Calculated properties

HSE06 predicts that an iron-for-gallium substitution neighboring a calcium-for-gallium substitution in β-Ga2O3 (charge -1, spin 5/2, on the Ga site with 6 O at a mean 2.00 Å and the Ga site with 6 O at a mean 2.00 Å, about C1 symmetry, nucleus: O with 1 Ga at 1.80 Å, 1 Fe at 1.88 Å and 1 Ca at 2.21 Å, 1.88 Å from the atom with the most spin) has an a_iso(¹⁷O) of -15.5 MHz, an anisotropic part b of the ¹⁷O hyperfine interaction (A∥ = a_iso + 2b) of -1.95 MHz, a nuclear quadrupole coupling constant of ¹⁷O of -4.42 MHz, an EFG asymmetry parameter η of 0.27, a ∫(ρ↑ − ρ↓) dV over the atom's Voronoi cell of 0.189 electrons and a s-orbital spin population in the atom's PAW sphere of 0.010 electrons.

r2SCAN on HSE06 geometries predicts that a molybdenum-for-aluminum substitution in alpha-Al2O3 [R-3c] (charge +2, spin 1/2, about C1 symmetry, nucleus: O with 3 Al at 1.89 to 2.06 Å and 1 Mo at 1.90 Å, 1.9 Å from the atom with the most spin) (remark: in a test radical the isotropic part was over 25% off the all-electron value) has an a_iso(¹⁷O) of -7.16 MHz and an anisotropic part b of the ¹⁷O hyperfine interaction (A∥ = a_iso + 2b) of -10.5 MHz.

PBEsol on HSE06 geometries predicts that a magnesium-for-hafnium substitution in polar orthorhombic HfO2 [Pca2_1] (charge -1, spin 1/2, about C1 symmetry, nucleus: O with 3 Hf at 2.02 to 2.21 Å, 2.6 Å from the atom with the most spin) (remark: this charge is never the stable one; the electron may be partly the host's own) has an a_iso(¹⁷O) of -8.60 MHz, an anisotropic part b of the ¹⁷O hyperfine interaction (A∥ = a_iso + 2b) of -16.8 MHz, a nuclear quadrupole coupling constant of ¹⁷O of 1.79 MHz and a ∫(ρ↑ − ρ↓) dV over the atom's Voronoi cell of 0.106 electrons.

PBEsol on HSE06 geometries predicts that an indium-for-zirconium substitution in monoclinic ZrO2 [P2_1/c] (charge +1, spin 1, about C1 symmetry, nucleus: O with 3 Zr at 2.04 to 2.22 Å, 2.84 Å from the atom with the most spin) (remark: a lower, rearranged state exists) has an a_iso(¹⁷O) of -1.90 MHz, an anisotropic part b of the ¹⁷O hyperfine interaction (A∥ = a_iso + 2b) of -4.35 MHz, a nuclear quadrupole coupling constant of ¹⁷O of -1.18 MHz and a ∫(ρ↑ − ρ↓) dV over the atom's Voronoi cell of 0.057 electrons.

r2SCAN on HSE06 geometries predicts that a sulfur-for-oxygen substitution neighboring an aluminum-for-silicon substitution in quartz (SiO2) [P3_221] (charge 0, spin 1/2, about C1 symmetry, nucleus: O with 2 Si at 1.59 to 1.62 Å, 3.02 Å from the atom with the most spin) (remark: in a test radical the isotropic part was over 25% off the all-electron value) has an a_iso(¹⁷O) of -4.07 MHz and an anisotropic part b of the ¹⁷O hyperfine interaction (A∥ = a_iso + 2b) of -5.67 MHz.

DD-PBE0 on HSE06 geometries gives Y on Zr's site next to Y on Zr's site in HfZrO4 [Pc] (polar orthorhombic phase, Hf and Zr in alternate (001) planes, charge -1, spin 1/2, about C1 symmetry, nucleus: O with 2 Hf at 2.05 to 2.25 Å and 1 Zr at 2.18 Å, 2.38 Å from the atom with the most spin) (remark: this charge is never the stable one) an a_iso(¹⁷O) of -32.4 MHz, an anisotropic part b of the ¹⁷O hyperfine interaction (A∥ = a_iso + 2b) of -40.1 MHz, a nuclear quadrupole coupling constant of ¹⁷O of -3.85 MHz and a ∫(ρ↑ − ρ↓) dV over the atom's Voronoi cell of 0.244 electrons.